Nb6InSn (Pm-3) was studied in r2SCAN, where its reflectance at a wavelength of 450 nm equals 55 %, its reflectance at a wavelength of 550 nm equals 55 %, its reflectance at a wavelength of 633 nm equals 60 % and its reflectance at a wavelength of 650 nm equals 60 %. CoNiZn2 (I4/mmm) was studied in r2SCAN, where its reflectance at a wavelength of 450 nm equals 43 %, its reflectance at a wavelength of 550 nm equals 58 %, its reflectance at a wavelength of 633 nm equals 62 % and its reflectance at a wavelength of 650 nm equals 62 %. Ho4IrIn (F-43m, #216) was studied in r2SCAN, where its reflectance at a wavelength of 450 nm equals 54 %, its reflectance at a wavelength of 550 nm equals 47 %, its reflectance at a wavelength of 633 nm equals 45 % and its reflectance at a wavelength of 650 nm equals 47 %. Within r2SCAN, Ta11Ru (Immm) is found to have a reflectance at a wavelength of 450 nm of 51 %, a reflectance at a wavelength of 550 nm of 52 %, a reflectance at a wavelength of 633 nm of 55 % and a reflectance at a wavelength of 650 nm of 56 %. Sc3CoGa5 (P-62m, #189) was studied in r2SCAN, where its reflectance at a wavelength of 450 nm equals 49 %, its reflectance at a wavelength of 550 nm equals 54 %, its reflectance at a wavelength of 633 nm equals 56 % and its reflectance at a wavelength of 650 nm equals 55 %. Within r2SCAN, MgCu2Zn4 (I4/mmm, #139) is found to have a reflectance at a wavelength of 450 nm of 68 %, a reflectance at a wavelength of 550 nm of 71 %, a reflectance at a wavelength of 633 nm of 77 % and a reflectance at a wavelength of 650 nm of 77 %. Within r2SCAN, Sr2Pd4In3Ge (P-4m2) is found to have a reflectance at a wavelength of 450 nm of 51 %, a reflectance at a wavelength of 550 nm of 71 %, a reflectance at a wavelength of 633 nm of 76 % and a reflectance at a wavelength of 650 nm of 76 %. La2PdPt3Si4 (P-4m2, #115) was studied in r2SCAN, where its reflectance at a wavelength of 450 nm equals 39 %, its reflectance at a wavelength of 550 nm equals 43 %, its reflectance at a wavelength of 633 nm equals 48 % and its reflectance at a wavelength of 650 nm equals 48 %. CaAg2Al2 (P4/nmm, #129) was studied in r2SCAN, where its reflectance at a wavelength of 450 nm equals 62 %, its reflectance at a wavelength of 550 nm equals 73 %, its reflectance at a wavelength of 633 nm equals 72 % and its reflectance at a wavelength of 650 nm equals 72 %. MgPd6Cu5 (Cmmm, #65) was studied in r2SCAN, where its reflectance at a wavelength of 450 nm equals 56 %, its reflectance at a wavelength of 550 nm equals 61 %, its reflectance at a wavelength of 633 nm equals 63 % and its reflectance at a wavelength of 650 nm equals 64 %. ZrTi2AgC (P4/mmm, #123) was studied in r2SCAN, where its reflectance at a wavelength of 450 nm equals 50 %, its reflectance at a wavelength of 550 nm equals 50 %, its reflectance at a wavelength of 633 nm equals 52 % and its reflectance at a wavelength of 650 nm equals 51 %. Within r2SCAN, Mn6RuRh (P4/mmm, #123) is found to have a reflectance at a wavelength of 450 nm of 56 %, a reflectance at a wavelength of 550 nm of 57 %, a reflectance at a wavelength of 633 nm of 56 % and a reflectance at a wavelength of 650 nm of 56 %.